{"compound": "alpha-copper diarsenate", "system": "at 300 K", "method": "r2SCAN", "a-axis κph within one 100 nm crystallite [W m-1 K-1]": 1.4, "lattice thermal conductivity along the b axis within a single 100 nm grain [W m-1 K-1]": 2.3, "κL ∥ c (within one 100 nm grain) [W m-1 K-1]": 1.8}
{"compound": "chromium(III) carbodiimide", "space_group": "R-3c, #167", "system": "at 300 K", "method": "r2SCAN", "a-axis κph within one 100 nm crystallite [W m-1 K-1]": 14, "lattice thermal conductivity along the b axis within a single 100 nm grain [W m-1 K-1]": 14, "κL ∥ c (within one 100 nm grain) [W m-1 K-1]": 13}
{"compound": "alpha-disodium disilicate", "system": "at 300 K", "method": "r2SCAN", "a-axis κph within one 100 nm crystallite [W m-1 K-1]": 3.0, "lattice thermal conductivity along the b axis within a single 100 nm grain [W m-1 K-1]": 3.4, "κL ∥ c (within one 100 nm grain) [W m-1 K-1]": 2.3}
{"compound": "sodium carbodiimide", "space_group": "C2/m, #12", "system": "at 300 K", "method": "r2SCAN", "a-axis κph within one 100 nm crystallite [W m-1 K-1]": 5.8, "lattice thermal conductivity along the b axis within a single 100 nm grain [W m-1 K-1]": 6.0, "κL ∥ c (within one 100 nm grain) [W m-1 K-1]": 4.7}
{"compound": "calcite calcium carbonate", "system": "at 300 K", "method": "r2SCAN", "a-axis κph within one 100 nm crystallite [W m-1 K-1]": 3.2, "lattice thermal conductivity along the b axis within a single 100 nm grain [W m-1 K-1]": 3.2, "κL ∥ c (within one 100 nm grain) [W m-1 K-1]": 3.5}
{"compound": "barytocalcite barium calcium carbonate", "system": "at 300 K", "method": "r2SCAN", "lattice thermal conductivity along the b axis within a single 100 nm grain [W m-1 K-1]": 1.6, "κL ∥ c (within one 100 nm grain) [W m-1 K-1]": 0.99}
{"compound": "tavorite lithium iron sulfate fluoride", "system": "at 300 K", "method": "r²SCAN+U", "a-axis κph within one 100 nm crystallite [W m-1 K-1]": 2.2, "lattice thermal conductivity along the b axis within a single 100 nm grain [W m-1 K-1]": 2.3, "κL ∥ c (within one 100 nm grain) [W m-1 K-1]": 2.0}
{"compound": "Nb3O24P6Sc", "space_group": "R3, #146", "system": "at 300 K", "method": "r2SCAN", "a-axis κph within one 100 nm crystallite [W m-1 K-1]": 1.7, "lattice thermal conductivity along the b axis within a single 100 nm grain [W m-1 K-1]": 1.7, "κL ∥ c (within one 100 nm grain) [W m-1 K-1]": 1.5}
{"compound": "Ba2EuO6Ta", "space_group": "R-3, #148", "system": "at 300 K", "method": "r2SCAN", "a-axis κph within one 100 nm crystallite [W m-1 K-1]": 1.4, "lattice thermal conductivity along the b axis within a single 100 nm grain [W m-1 K-1]": 1.4, "κL ∥ c (within one 100 nm grain) [W m-1 K-1]": 1.5}
{"compound": "barium carbonate", "space_group": "R3m, #160", "system": "at 300 K", "method": "r2SCAN", "a-axis κph within one 100 nm crystallite [W m-1 K-1]": 2.8, "lattice thermal conductivity along the b axis within a single 100 nm grain [W m-1 K-1]": 2.8, "κL ∥ c (within one 100 nm grain) [W m-1 K-1]": 1.9}
{"compound": "ClH2LuO2", "space_group": "Pnma, #62", "system": "at 300 K", "method": "r²SCAN+rVV10", "a-axis κph within one 100 nm crystallite [W m-1 K-1]": 1.2}
{"compound": "CoMgO12P4", "space_group": "C2/c, #15", "system": "at 300 K", "method": "r²SCAN+U", "a-axis κph within one 100 nm crystallite [W m-1 K-1]": 2.1, "lattice thermal conductivity along the b axis within a single 100 nm grain [W m-1 K-1]": 2.4, "κL ∥ c (within one 100 nm grain) [W m-1 K-1]": 2.0}